According to BEEF-vdW, Cu$_{7}$PtAu [No. 44] has a density of states within about 0.4 eV of the Fermi level of 0.301 states/eV per atom.
According to WC, Ti$_{2}$Nb$_{2}$Mo$_{2}$CoCu [No. 115] has a density of states within about 0.4 eV of the Fermi level of 0.868 states/eV per atom, a spin polarisation near the Fermi level of 2.07 % and a largest spin moment on one atom of 0.534 μB.
At the SOGGA level, Ba$_{2}$CaFeSe$_{6}$ [No. 12] shows a density of states within about 0.4 eV of the Fermi level of 0.355 states/eV per atom, a spin polarisation near the Fermi level of -58.78 % and a largest spin moment on one atom of 3.024 μB.
At the HSE03 level, Ba$_{3}$Ag$_{8}$ [No. 71] shows a density of states within about 0.4 eV of the Fermi level of 0.350 states/eV per atom.